DFT results

With rev-vdW-DF2, we obtain for Al(CH3)2 adsorbed on Al-terminated γ-TiAl(110) precovered with 7.3 I per nm² (1.37 nm² cell) (remark: the surface itself rearranges; the layer rearranges into a lower form than its reference; an adsorbed state may be short-lived; the layer has a lower arrangement that the search missed; the search may have missed a lower arrangement of the layer; may include a further rebuilding of the surface) a Al-C bond length within the adsorbate of 1.96 Å and a C-H bond length within the adsorbate of 1.10 Å.